DFT results

AgCu5 (space group Cmmm); r²SCAN+SOC; formation energy 0.07 eV atom⁻¹